| Crystal | Space group | System | Theory | Remark | Result |
|---|---|---|---|---|---|
| monoclinic PdPtGeSi | Pm | +1% [001] uniaxial strain | PBEsol | - | volume 15.4 Å³ per atom |
| rhombohedral CrNa2O4 | R-3 | (0001) biaxial strain, ε = -1% | r2SCAN | without LO-TO splitting | highest zone-center phonon 976 cm⁻¹ |
| orthorhombic WTaN2 | Imm2 | - | PBEsol | - | formation energy -0.82 eV per atom |
| monoclinic Ag4Ta | C2/m | - | PBEsol | - | calculated band gap 0.00 eV |
| B5P2AsSb2 | P1 | P1 order with 56% unlike pairs | r2SCAN | - | hole mass (harmonic mean over directions) 0.259 m_e; energy relative to the C2 order 6.925 meV/atom |
| Mn2InAl | P4/mmm | - | PBEsol | - | transverse speed of sound in a polycrystal 3.203 km/s; elastic Debye temperature 435.6 K |
| tetragonal ScTe4 | P4/mcc | - | r2SCAN | - | volume 32.2 Å³ per atom |
| monoclinic PdRhCoY4 | P2/m | - | HSEsol+SOC | - | calculated band gap 0.00 eV |